DFT results

| formula | system | theory | remark | result |
|---|---|---|---|---|
| porous organosilicate glass (SiCOH) with a CH3:Si ratio of 2:3 (Si27C18O45H54 model) | reaction Si-CH3 + HF → Si-F + CH4 of one molecule with one Si-CH3 bond, single typical site prior to adsorption: bond length 1.83 Å, Si to be attacked with 3 O and 1 C neighbors, departing C with 3 H and 1 Si neighbors at 110°, 110° and 112° to the bond | r2SCAN+rVV10 | the glass is a bond-switching model | net charge on the attacked Si by Bader partitioning 3.16 e; partial charge (Bader) on the leaving C -0.74 e |
| amorphous SiCN:H with a hydrogen content of 39 at.% (simulation cell Si36N22C28H54) | reaction Si-N + NH3 → Si-NH2 + H-N of one molecule with one Si-N bond, at one 1.79 Å bond picked for a low product, with the attacked Si bonded to 4 N, and the leaving N to 3 Si at angles of 112° and 127° to the bond, in the product | r2SCAN+rVV10 | the glass is a bond-switching model | net charge on the attacked Si by Bader partitioning 3.12 e; partial charge (Bader) on the leaving N -2.05 e; Bader charge on the N atom of the molecule -1.60 e; partial charge (Bader) on the transferred H 0.47 e |
| amorphous Si44N62H26 (a model of SiN:H at 20 at.% H concentration) | reaction Si-H + NH3 → Si-NH2 + H2 of one molecule with one Si-H bond, at one 1.48 Å bond picked for a low transition state, with the attacked Si bonded to H at 1.48, N at 1.78, N at 1.81 and N at 1.82 Å, and the leaving H to 1 Si, with the molecule beside it, before it reacts | r2SCAN+rVV10 | the glass is a bond-switching model | net charge on the attacked Si by Bader partitioning 2.96 e; partial charge (Bader) on the leaving H -0.67 e; Bader charge on the N atom of the molecule -1.22 e; partial charge (Bader) on the transferred H 0.40 e |
| a-SiC:H with 42 at.% H (modeled as Si40C44H60) | reaction Si-C + H2 → Si-H + H-C of one molecule with one Si-C bond, at one 1.89 Å bond picked as typical, with the attacked Si bonded to 4 C, and the leaving C to 2 H and 2 Si at angles of 105°, 107° and 115° to the bond, in the product | r2SCAN+rVV10 | the glass is a bond-switching model | net charge on the attacked Si by Bader partitioning 2.73 e; partial charge (Bader) on the leaving C -0.76 e; Bader charge on the attacking H atom of the molecule -0.67 e; partial charge (Bader) on the transferred H 0.03 e |
| H-containing amorphous SiOCN (11 at.% H, simulated as Si40O40N18C10H14) | reaction Si-O + HF → Si-F + H-O of one molecule with one Si-O bond, at one 1.63 Å bond picked as typical, with the attacked Si bonded to 2 O, 1 N and 1 C, and the leaving O to 2 Si at an angle of 126° to the bond, with the molecule beside it, before it reacts | r2SCAN+rVV10 | the glass is a bond-switching model | net charge on the attacked Si by Bader partitioning 3.05 e; partial charge (Bader) on the leaving O -1.64 e; Bader charge on the F atom of the molecule -0.81 e; partial charge (Bader) on the transferred H 0.75 e |
| hybrid organosilica glass (SiCOH) with CH2 substituted for one in four bridging oxygens (simulation cell Si32C16O48H32) | reaction Si-C + H2 → Si-H + H-C of one molecule with one Si-C bond, one bond picked for low TS energy, initial length 1.86 Å, attacked Si coordination: 1 O + 3 C, leaving C coordination: 2 H + 2 Si (99°, 107°, 132° to the bond), values at the TS | r2SCAN+rVV10 | the glass is a bond-switching model; other bonds change too | net charge on the attacked Si by Bader partitioning 2.91 e; partial charge (Bader) on the leaving C -1.16 e; Bader charge on the attacking H atom of the molecule -0.50 e; partial charge (Bader) on the transferred H 0.09 e |
| organosilicate glass (SiCOH) with one methyl group to three Si (modelled as Si30C10O55H30) | reaction Si-O + HCl → Si-Cl + H-O of one molecule with one Si-O bond, at one 1.62 Å bond picked as typical, with the attacked Si bonded to 4 O, and the leaving O to 2 Si at an angle of 137° to the bond, with the molecule beside it, before it reacts | r2SCAN+rVV10 | the glass is a bond-switching model | net charge on the attacked Si by Bader partitioning 3.27 e; partial charge (Bader) on the leaving O -1.64 e; Bader charge on the Cl atom of the molecule -0.38 e; partial charge (Bader) on the transferred H 0.36 e |